Formula & Symmetry & Method & Remark & ΔH$_{mix}$ relative to SiC (F$\bar{4}$3m) and SnC (F$\bar{4}$3m) [meV atom⁻¹] \\
\hline
cubic C$_{4}$SiSn$_{3}$ & P$\bar{4}$3m & WC & doubtful: it includes the strain energy of another functional's geometry & 62.03 \\